Task: estimate the r2SCAN+rVV10 result for V2OsBeP2 [P-4m2].
Answer: density 8.42 g/cm^3, cohesive energy E<sub>c</sub> 5.47 eV/atom and total DOS at the Fermi energy 0.55 per eV per atom

Q: What does r2SCAN+rVV10 give for Mn<sub>5</sub>Fe<sub>2</sub>S<sub>8</sub> [C2]?
A: The density is 3.44 g/cm^3 and the cohesive energy E<sub>c</sub> is 4.34 eV/atom.

Task: estimate the r2SCAN result for LiLa<sub>2</sub>AsO<sub>6</sub> [R-3].
Answer: density 6.63 g/cm^3, formation energy with respect to competing phases 2 meV per atom and cohesive energy E<sub>c</sub> 5.78 eV/atom

Task: estimate the r2SCAN result for NaInF<sub>4</sub> [P2<sub>1</sub>/c].
Answer: density 4.13 g/cm^3 and cohesive energy E<sub>c</sub> 4.04 eV/atom

Task: estimate the r2SCAN result for ScPd<sub>2</sub>Al<sub>3</sub> [P6/mmm].
Answer: density 5.60 g/cm^3, formation energy with respect to competing phases 34 meV per atom, cohesive energy E<sub>c</sub> 4.65 eV/atom and total DOS at the Fermi energy 0.35 per eV per atom

Q: What does r2SCAN give for La<sub>6</sub>Lu<sub>3</sub>Ir [P6<sub>3</sub>/mmc]?
A: The density is 7.72 g/cm^3, the cohesive energy E<sub>c</sub> is 4.57 eV/atom and the total DOS at the Fermi energy is 1.31 per eV per atom.

Q: What does r2SCAN+U give for Fe2OF4 [I4/mmm]?
A: The density is 2.65 g/cm^3 and the formation energy with respect to competing phases is 121 meV per atom.

Task: estimate the r2SCAN+rVV10 result for V<sub>2</sub>OF<sub>5</sub> [P4cc].
Answer: density 3.34 g/cm^3, formation energy with respect to competing phases 40 meV per atom and cohesive energy E<sub>c</sub> 5.28 eV/atom

Task: estimate the r2SCAN result for MnInCl<sub>3</sub> [Pm-3m].
Answer: density 3.67 g/cm^3, formation energy with respect to competing phases 18 meV per atom and cohesive energy E<sub>c</sub> 3.26 eV/atom

Task: estimate the PBE result for thallium(I) metavanadate [Pbcm].
Answer: density 5.59 g/cm^3, formation energy with respect to competing phases -4 meV per atom and cohesive energy E<sub>c</sub> 5.32 eV/atom
In the lab, it shows a density of 6.09 g/cm³ (290 K).

Task: estimate the r2SCAN result for Hf<sub>2</sub>TiB<sub>6</sub> [P6/mmm].
Answer: density 9.19 g/cm^3, formation energy with respect to competing phases 11 meV per atom, cohesive energy E<sub>c</sub> 7.14 eV/atom and total DOS at the Fermi energy 0.11 per eV per atom

Q: What does r2SCAN give for Zr<sub>2</sub>GaC MAX phase?
A: The density is 6.45 g/cm^3, the formation energy with respect to competing phases is 37 meV per atom and the total DOS at the Fermi energy is 0.29 per eV per atom.

Task: estimate the r2SCAN+U result for Li<sub>2</sub>Ni<sub>3</sub>RuO<sub>8</sub> [P1].
Answer: density 5.09 g/cm^3

Task: estimate the r2SCAN result for Sr<sub>2</sub>HfTiO<sub>6</sub> [Pc].
Answer: density 6.43 g/cm^3, formation energy with respect to competing phases 11 meV per atom and cohesive energy E<sub>c</sub> 6.71 eV/atom

Task: estimate the r2SCAN result for Li<sub>3</sub>TeF [Pm-3m].
Answer: density 3.76 g/cm^3, formation energy with respect to competing phases 76 meV per atom and cohesive energy E<sub>c</sub> 3.49 eV/atom

Q: What does r2SCAN give for BaPd [Cmcm]?
A: The density is 6.61 g/cm^3, the cohesive energy E<sub>c</sub> is 3.65 eV/atom and the total DOS at the Fermi energy is 0.14 per eV per atom.

Task: estimate the r2SCAN result for VW<sub>4</sub>SiB<sub>2</sub> [I4/mcm].
Answer: density 14.23 g/cm^3, cohesive energy E<sub>c</sub> 7.16 eV/atom and total DOS at the Fermi energy 0.48 per eV per atom

Q: What does r2SCAN give for Ni2PdSe2 [I4/mmm]?
A: The density is 8.14 g/cm^3, the formation energy with respect to competing phases is 20 meV per atom, the cohesive energy E<sub>c</sub> is 3.97 eV/atom and the total DOS at the Fermi energy is 0.66 per eV per atom.

Q: What does r2SCAN+rVV10 give for GdNiZnGa<sub>3</sub> [Cmcm]?
A: The density is 8.22 g/cm^3, the formation energy with respect to competing phases is 8 meV per atom, the cohesive energy E<sub>c</sub> is 3.88 eV/atom and the total DOS at the Fermi energy is 0.25 per eV per atom.

Task: estimate the r2SCAN result for BaPdP<sub>2</sub> [I4/mmm] (spin-paired calculation).
Answer: density 5.28 g/cm^3, cohesive energy E<sub>c</sub> 4.04 eV/atom and total DOS at the Fermi energy 0.06 per eV per atom

Task: estimate the PBE result for Mn<sub>2</sub>F<sub>5</sub> [P-1].
Answer: density 3.52 g/cm^3, formation energy with respect to competing phases -10 meV per atom and cohesive energy E<sub>c</sub> 4.35 eV/atom
When Mn2F5 (phase not stated) is measured, the density is 3.93 g/cm³ (powder, X-ray density from the cell, X-ray diffraction).

Task: estimate the r2SCAN result for GdAuGe [P6<sub>3</sub>mc].
Answer: density 11.04 g/cm^3, formation energy with respect to competing phases -104 meV per atom, cohesive energy E<sub>c</sub> 4.66 eV/atom and total DOS at the Fermi energy 0.14 per eV per atom

Task: estimate the PBE result for Y<sub>2</sub>MgCu<sub>2</sub> [P4/mbm].
Answer: density 5.02 g/cm^3, formation energy with respect to competing phases -12 meV per atom, cohesive energy E<sub>c</sub> 3.64 eV/atom and total DOS at the Fermi energy 1.10 per eV per atom

Q: What does PBEsol give for LiLaTc<sub>2</sub>O<sub>6</sub> [Pmc2<sub>1</sub>]?
A: The density is 6.33 g/cm^3.

Q: What does r2SCAN+rVV10 give for CsLiHg2Br6 [P-1]?
A: The density is 5.61 g/cm^3, the formation energy with respect to competing phases is 28 meV per atom and the cohesive energy E<sub>c</sub> is 2.35 eV/atom.

Task: estimate the PBE result for Ir<sub>2</sub>CuSn [Fm-3m].
Answer: density 15.41 g/cm^3, formation energy with respect to competing phases 112 meV per atom, cohesive energy E<sub>c</sub> 5.33 eV/atom and total DOS at the Fermi energy 0.35 per eV per atom

Q: What does r2SCAN+rVV10 give for La2O3Te [Immm]?
A: The density is 6.79 g/cm^3, the formation energy with respect to competing phases is 143 meV per atom and the cohesive energy E<sub>c</sub> is 6.25 eV/atom.

Q: What does PBEsol give for Na<sub>5</sub>Ni<sub>2</sub>Sn<sub>5</sub>As<sub>6</sub> [P3m1]?
A: The density is 4.97 g/cm^3 and the total DOS at the Fermi energy is 0.27 per eV per atom.

Q: What does r2SCAN give for BaLa<sub>2</sub>ZrO<sub>6</sub> [R-3]?
A: The density is 5.80 g/cm^3, the formation energy with respect to competing phases is 158 meV per atom and the cohesive energy E<sub>c</sub> is 6.74 eV/atom.

Q: What does r2SCAN+U+rVV10 give for K2AgCrCl6 [P-3m1]?
A: The density is 2.85 g/cm^3 and the formation energy with respect to competing phases is 26 meV per atom.

Task: estimate the r2SCAN result for Co4SiP3 [Pm].
Answer: density 6.57 g/cm^3, formation energy with respect to competing phases -17 meV per atom, cohesive energy E<sub>c</sub> 4.73 eV/atom and total DOS at the Fermi energy 0.31 per eV per atom

Task: estimate the r2SCAN+rVV10 result for Lu2Cd3S6 [C2/m].
Answer: density 6.05 g/cm^3, formation energy with respect to competing phases 64 meV per atom and cohesive energy E<sub>c</sub> 4.32 eV/atom